DFT results

r²SCAN ΔSCF on r²SCAN+rVV10 geometries run on hydroxylated ZnO(10-10) surface of wurtzite with 3.0 terminal OH, 3.0 bridging OH and 3.0 H2O molecules per nm², C atom (in C4H10AlO; bonded to 3 H and Al) of the adsorbed product of the step O-H* + AlMe2(OiPr) → O-AlMe(OiPr)* + CH4, adsorbate coverage of 0.75 per nm² (remark: its lab check passed, but had no case like this; the product may have lower forms) finished: core-level C 1s binding energy (from the vacuum level of the adsorbate-free surface, calibrated to one measured line) = 288.27 eV
r²SCAN ΔSCF on r²SCAN+rVV10 geometries run on amorphous Si3N4 bearing 4.3 NH2 groups and 4.3 NH groups per square nanometer, C atom (in C11H20O2; bonded to 4 C; C-C 1.52 to 1.54 Å) of reacted 2,2,6,6-tetramethyl-3,5-heptanedione (enol) (inserted into a surface Si-N bond), adsorbate coverage of 0.43 per nm² (remark: its lab check passed, but had no case like this; one small patch, and a learned potential made the glass; the surface is metastable, as it has a lower form; other products may be lower) finished: core-level C 1s binding energy (from the vacuum level of the adsorbate-free surface, calibrated to one measured line) = 289.71 eV
r²SCAN ΔSCF on r²SCAN+rVV10 geometries run on clean W(110), C atom (in C3NiO3; bonded to O and Ni) of the adsorbed product of the step Ni(CO)4 → Ni(CO)3* + CO*, adsorbate coverage of 0.88 per nm² (remark: its lab check passed, but had no case like this; the product may have lower forms) finished: core-level C 1s binding energy (from the Fermi level, calibrated to one measured line) = 285.97 eV
r²SCAN ΔSCF on r²SCAN+rVV10 geometries run on adsorbate-free Si(100) with buckled Si-Si dimers in a p(2×2) arrangement, C atom (in C5H5; bonded to H and 2 C; C-C 1.36 to 1.47 Å; one of 2 alike) of the adsorbed product of the step MgCp2 → Mg(C5H5)* + C5H5*, adsorbate coverage of 0.85 per nm² (remark: its lab check passed, but had no case like this; the product may have lower forms; less sure, as electrons probably drifted into a level that the hole pulls down) finished: core-level C 1s binding energy (from the vacuum level of the adsorbate-free surface, calibrated to one measured line) = 289.62 eV
PBEsol ΔSCF on r²SCAN+rVV10 geometries run on hydroxylated m-ZrO2(-111) at a bridging OH coverage of 4.5 nm⁻², C atom (bonded to 3 H and N; one of 6 alike) of intact adsorbed ZrCp(NMe2)3, adsorbate coverage of 0.75 per nm² (remark: its lab check passed, but had no case like this; partly dissociated, with a bond stretched by over 18%; a bond of the surface opens) finished: core-level C 1s binding energy (from the vacuum level of the adsorbate-free surface, calibrated to one measured line) = 289.63 eV
PBEsol ΔSCF on r²SCAN geometries run on monoclinic HfO2(001) sandwiched between Ti3AlC(001) electrodes, C atom (bonded to 1 Si at 1.99 Å and 5 Ti at 2.01 to 2.10 Å; bonded to the added Si; 2.0 Å into the electrode from the electrode's outer plane) at Si on Ti's site (in the electrode's outer plane) in a stack (remark: atoms' shifts narrowly missed their lab check; one small model of the interface; atoms move off their sites; the stack's own moments are left out) finished: core-level C 1s binding energy (from the Fermi level, calibrated to one measured line) = 282.63 eV, core-level C 1s binding-energy shift (relative to the mean line inside the electrode without the defect) = 0.28 eV, initial-state part of the C 1s shift (relative to the mean line inside the electrode without the defect) = 0.31 eV, final-state (screening) part of the C 1s shift (relative to the mean line inside the electrode without the defect) = -0.03 eV
PBEsol ΔSCF on r²SCAN+rVV10 geometries run on surface-hydroxylated m-HfO2(-111) (2.3 OH_t and 2.3 OH_br per nm²), C atom (in C4H10Ga; bonded to 2 H, C and Ga; one of 2 alike) of the adsorbed product of the step O-H* + GaEt3 → O-GaEt2* + C2H6, adsorbate coverage of 0.76 per nm² (remark: its lab check passed, but had no case like this; the product may have lower forms) finished: core-level C 1s binding energy (from the vacuum level of the adsorbate-free surface, calibrated to one measured line) = 288.85 eV
RPBE ΔSCF on r²SCAN+rVV10 geometries run on clean Ni(111), C atom (in C5MoO5; bonded to O and Mo; one of 2 alike) of reacted Mo(CO)6 (split into C5MoO5 (on Ni) and CO (on Ni)), adsorbate coverage of 1.20 per nm² (remark: its lab check passed, but had no case like this; other products may be lower) finished: core-level C 1s binding energy (from the Fermi level, calibrated to one measured line) = 285.38 eV